Calculated properties

Nb at the Σ5 (001) twist grain boundary in bcc Mo, one solute atom per 0.99 nm²
functional: DFT (PBEsol)
remark: only its sign in r2SCAN was checked against measurements
Rice-Wang change in the work of separation per solute atom (negative if embrittling) (solute left where the cleavage finds it): -0.03 eV

elementary step MoF₆* + SiCl₃* → MoF₅* + SiCl₃F* on Si-terminated tetragonal MoSi₂(112)
functional: r²SCAN+rVV10//rev-vdW-DF2
remark: the same calculation in rev-vdW-DF2 missed its lab check; the path may rise further; only an estimate, as no saddle converged; further bonds break past the saddle
activation barrier from the separately adsorbed reactants: 0.53 eV